PBEsol predicts that the band of the Si-O stretch of OH bonded to Si (the higher in wavenumber of 2 such; one mode per cell) at the reacting site after the step O-Ru(C5H5)(CO)2* + H2O → O-Ru(OH)(CO)2* + CpH (earlier: RuCpEt(CO)2 binds at O-H and loses Et as C2H6) on α-cristobalite SiO2(101) with 4.9 single silanols per nm² (1.6 nm² cell) (remark: such values missed their lab check in r2SCAN+rVV10; the product may have lower forms) has a harmonic frequency of 953 cm^-1.